crystal; space group; functional; energy of mixing ΔE_mix (reference states: LiCd2ScTe4 and LiMg2ScTe4, both in space group I-42m) [meV atom⁻¹]
ScCdMgLiTe4; C2, monoclinic; DFT-PBEsol; 0.656